Q: What does r2SCAN give for cubic aluminum arsenide [F$\bar{4}$3m] (in tension along [211], other stresses relaxed)?
A: The volume change at 15% tensile strain is 8.7 %, the volume change at 17.5% tensile strain is 10.4 %, the volume change at 20% tensile strain is 12.3 % and the volume change at 22.5% tensile strain is 14.3 %.

Task: estimate the r2SCAN result for hexagonal niobium disilicide [P6$_{2}$22] (C40 structure, in shear on (0001) along [01-10], other stresses relaxed).
Answer: ΔV/V$_{0}$ at shear strain γ = 1.4% 0.0 %, ΔV/V$_{0}$ at shear strain γ = 3.5% 0.0 %, ΔV/V$_{0}$ at shear strain γ = 7% 0.0 %, ΔV/V$_{0}$ at shear strain γ = 10.5% 0.2 %, ΔV/V$_{0}$ at shear strain γ = 14% 0.4 % and ΔV/V$_{0}$ at shear strain γ = 17.5% 0.7 %

Q: What does r2SCAN give for cubic cobalt aluminide [Pm$\bar{3}$m] (in shear on (110) along [1-11], other stresses relaxed) (remark: run without spin, though a magnetic state lies lower at the highest stress)?
A: The ΔV/V$_{0}$ at shear strain γ = 1.4% is 0.0 %, the ΔV/V$_{0}$ at shear strain γ = 3.5% is 0.1 %, the ΔV/V$_{0}$ at shear strain γ = 7% is 0.3 %, the ΔV/V$_{0}$ at shear strain γ = 10.5% is 0.7 %, the ΔV/V$_{0}$ at shear strain γ = 14% is 1.1 % and the ΔV/V$_{0}$ at shear strain γ = 17.5% is 1.5 %.

Task: estimate the r2SCAN result for Ru [Fm-3m] (under a constant hydrostatic pressure of 8 GPa, in tension along [100], other stresses relaxed, stress and strain counted from the hydrostatic state) (remark: past the first instability in r2SCAN).
Answer: volume change at 10% tensile strain 4.2 %, volume change at 12.5% tensile strain 5.4 %, volume change at 15% tensile strain 6.8 %, volume change at 17.5% tensile strain 8.0 %, volume change at 20% tensile strain 9.2 % and volume change at 22.5% tensile strain 10.3 %